Calculations on the (Se_As + V_Ga) complex in GaAs (charge -1, spin 1/2, about Cs symmetry, nucleus: As with 3 Ga at 2.43 to 2.47 Å, with the most spin, mean of 2 alike) with DFT-HSE06 (remark: probably depends on the cell's size) yield an arsenic-75 quadrupolar coupling constant CQ of 47.7 MHz, an EFG asymmetry parameter η of 0.43, a net spin within the atom's Voronoi cell of 0.270 electrons, a net s-electron spin within the atom's projector augmented-wave sphere of 0.019 electrons and a l = 1 component of the spin population in the atom's PAW sphere of 0.136 electrons.